Simulation summary

- Ba3SrAs2 (space group P-3m1): r2SCAN crystallographic density D<sub>x</sub> 3.47 g cm⁻³, E<sub>compound</sub> − E<sub>competing</sub> phases 53 meV atom⁻¹, E<sub>coh</sub> per atom 3.35 eV per atom, DOS at the Fermi level 0.52 per eV per atom